Calculated properties

When trigonal Ga3B3As4Sb2 (P3m1, no. 156) is calculated with PET-OMat-S (machine-learned potential), the lowest zone-centre optic mode frequency (negative when imaginary) is 37.59 cm⁻¹.

We ran r2SCAN on monoclinic KC2N2I (C2/m, no. 12) and found that its mean electronic dielectric constant ε∞ is 2.527 and its directionally averaged long-wavelength refractive index is 1.590.

We ran HSE06+D3(BJ) on monoclinic HfPt3S3Se5 (Pm, no. 6) and found that its theoretical band gap is 0.80 eV.

When hexagonal ZrCuAl (P6_3/mmc, no. 194) (keeping the TiCuAl lattice) is calculated with LDA, the N(E) within ~0.2 eV of EF is 0.651 states/eV per atom.